We ran r2SCAN with HSE06 band edges on Cl at the C position (Cl$_\text{C}$) in tetraboron carbide (B$_{4}$C) in Cm (site 2a, first coordination shell 4 × B, average site–B distance 1.56 Å) (remark: an unsure finite-size correction; such peaks were too low in GaN) and found that its photoluminescence peak energy for radiative recombination of a conduction-band electron with the defect in charge state +3 is 1.82 eV.
We ran r2SCAN with HSE06 band edges on a N interstitial (N$_\text{i}$) in ordered Ga$_{0.75}$Al$_{0.25}$P in P$\bar{4}$3m (ordered phase of the alloy) (remark: a lower state may be missing; such peaks were too low in GaN) and found that its luminescence peak if a centre of charge -1 captures a hole radiatively is 0.83 eV.
We ran r2SCAN with HSE06 band edges on Fe at the Ta position (Fe$_\text{Ta}$) in B-tantalum(V) oxide (remark: a charge may not be stable; such peaks were too low in GaN; this method missed its lab check on levels) and found that its photoluminescence peak energy for radiative recombination of a conduction-band electron with the defect in charge state -1 is 1.86 eV.
We ran r2SCAN with HSE06 band edges on Pb on Sc's site in cubic Sc2O3 in Ia-3 (on the 8a site with 6 O neighbours at a mean 2.12 Å) (remark: such peaks were too low in GaN; this method missed its lab check on levels) and found that its photoluminescence peak energy for radiative recombination of a conduction-band electron with the defect in charge state 0 is 2.03 eV.
When Pt at the Nb position (Pt$_\text{Nb}$) in B-niobia is calculated with r2SCAN with HSE06 band edges (remark: such peaks were too low in GaN), the photoluminescence peak energy for radiative recombination of a conduction-band electron with the defect in charge state 0 is 1.56 eV.
We ran r2SCAN+rVV10 with HSE06 band edges on Zr at the Cd position (Zr$_\text{Cd}$) in cadmium(II) telluride (CdTe) (remark: such peaks were too low in GaN) and found that its luminescence peak if a centre of charge +1 captures a hole radiatively is 0.64 eV.